HfZr3N4 [C2/m], +1.5% uniaxial strain along [100], other dimensions held by DFT (PBEsol) → DOS near E_F (about ±0.2 eV) 0.317 states/eV per atom, elastic strain energy 3.493 meV per atom, uniaxial stress (+ tensile, − compressive) 6.569 GPa
La4SbP2Te [P2/m], on the lattice of La4SbP2Se by MS0 → DOS near E_F (about ±0.2 eV) 0.294 states/eV per atom
β-MoB [Cmcm], +1.6% uniaxial strain along [010] by MVS (remark: doubtful: the k-mesh, or the interpolation on it, may be too coarse) → DOS near E_F (about ±0.2 eV) 0.461 states/eV per atom, average electron speed at the Fermi level 5.827 10⁵ m/s
Au6Cd [R-3], at 5 gigapascals by DFT (PBEsol) → DOS near E_F (about ±0.2 eV) 0.292 states/eV per atom
CuPTe3 [Cmc21], on the lattice of CuAsTe3 by HSE06 hybrid DFT → DOS near E_F (about ±0.2 eV) 0.180 states/eV per atom
AuCu3 [Pmm2] by WC → DOS near E_F (about ±0.2 eV) 0.302 states/eV per atom, average electron speed at the Fermi level 9.187 10⁵ m/s
Nb6AlPb [Pm-3] by r2SCAN meta-GGA → DOS near E_F (about ±0.2 eV) 1.344 states/eV per atom
CaCuAs [P6_3/mmc] by rMS-RPBEl → DOS near E_F (about ±0.2 eV) 0.115 states/eV per atom
La2Ru4GeSb3 [P-4m2], lattice fixed to that of La2Ni4GeSb3 by DFT (PBEsol) (remark: doubtful) → DOS near E_F (about ±0.2 eV) 0.644 states/eV per atom
TaMoRuRh5 [Pmm2], lattice fixed to that of TaMoRuCo5 by r2SCAN meta-GGA → DOS near E_F (about ±0.2 eV) 0.423 states/eV per atom
Ta2WS4Se2 [P3m1] by rVV10 → DOS near E_F (about ±0.2 eV) 0.629 states/eV per atom
Y2WCo2 [Immm] by DFT-LDA → DOS near E_F (about ±0.2 eV) 0.882 states/eV per atom
Sc3CoIn [P6_3/mmc] by DFT (PBEsol) → DOS near E_F (about ±0.2 eV) 0.952 states/eV per atom
Ca5Au4Ga [P4/mmm], lattice fixed to that of Ca5Au4Mg by DFT-LDA (remark: doubtful) → DOS near E_F (about ±0.2 eV) 0.728 states/eV per atom
MgZrPd2 [P63/mmc] by DFT (PBEsol) → DOS near E_F (about ±0.2 eV) 0.644 states/eV per atom, Hill-averaged shear modulus G_H 41.05 GPa, VRH-averaged elastic modulus E 111.6 GPa, c11 186.6 GPa, c12 98.63 GPa, c13 99.39 GPa
BaLaAl2O6 [P4/mmm] by r2SCAN meta-GGA → DOS near E_F (about ±0.2 eV) 0.734 states/eV per atom
Nb2AlN [P6_3/mmc], -2.4% isotropic strain within the (10-10) plane by BEEF-vdW → DOS near E_F (about ±0.2 eV) 0.288 states/eV per atom
palladium sulfide (PdS) [P6_3/mmc], -1% isotropic strain within the (0001) plane by DFT (PBEsol) → DOS near E_F (about ±0.2 eV) 0.491 states/eV per atom, elastic strain energy 1.620 meV per atom, avg. in-plane stress (+ = tension) -1.621 GPa
Ga2B2N3As [P3m1] by DFT-LDA → DOS near E_F (about ±0.2 eV) 0.226 states/eV per atom
Ag4CuIn3 [P3m1], +1.6% biaxial strain in the (11-20) plane, other dimensions held by optB88-vdW → DOS near E_F (about ±0.2 eV) 0.295 states/eV per atom
Mo6AlSi [P4/mmm] by DFT (PBEsol) → DOS near E_F (about ±0.2 eV) 0.840 states/eV per atom
Ti2ScN [R-3m], lattice fixed to that of Ti2GaN by DFT (PBEsol) → DOS near E_F (about ±0.2 eV) 0.927 states/eV per atom, average electron speed at the Fermi level 2.450 10⁵ m/s, Hill-averaged shear modulus G_H 72.98 GPa, VRH-averaged elastic modulus E 193.2 GPa, c11 350.9 GPa, c12 106.2 GPa
HfZnGa [P6_3/mmc] by r2SCAN meta-GGA → DOS near E_F (about ±0.2 eV) 0.330 states/eV per atom
Ti5W4 [P-3m1] by MS-PBEl → DOS near E_F (about ±0.2 eV) 1.361 states/eV per atom
W2Ru3Ni [Cm] by AM05 → DOS near E_F (about ±0.2 eV) 1.075 states/eV per atom
NbMoN2 [R-3m] by r2SCAN+rVV10 → DOS near E_F (about ±0.2 eV) 0.673 states/eV per atom, average electron speed at the Fermi level 5.237 10⁵ m/s
IrTi7 [Fmmm] by r2SCAN meta-GGA → DOS near E_F (about ±0.2 eV) 1.567 states/eV per atom, ΔE relative to Fm-3m -47.43 meV per atom
ordered Zr0.8Ti0.2Mg [P4/mmm], -1% isotropic strain within the (001) plane by HSE06 hybrid DFT → DOS near E_F (about ±0.2 eV) 0.384 states/eV per atom
BaLuCuFeO5 [P4mm], [110] axis strained by +1.5%, remaining dimensions unchanged by DFT (PBEsol) (remark: not the ground state) → DOS near E_F (about ±0.2 eV) 0.243 states/eV per atom, spin polarization ratio near the Fermi energy -5.36 %, maximum site-projected spin moment 3.441 μ_B, elastic strain energy 2.673 meV per atom, uniaxial stress (+ tensile, − compressive) 4.835 GPa
TaWMo4RhIr [Pmm2] by r2SCAN meta-GGA → DOS near E_F (about ±0.2 eV) 1.067 states/eV per atom
Y2Sc2BiSe3 [Cmmm] by r2SCAN meta-GGA → DOS near E_F (about ±0.2 eV) 0.478 states/eV per atom
LuNiPb [P6_3mc] by DFT-LDA → DOS near E_F (about ±0.2 eV) 0.775 states/eV per atom